{"compound": "PdNiGa2", "space_group": "P4/mmm", "method": "GGA-PBEsol", "energy of formation [eV/atom]": -0.5}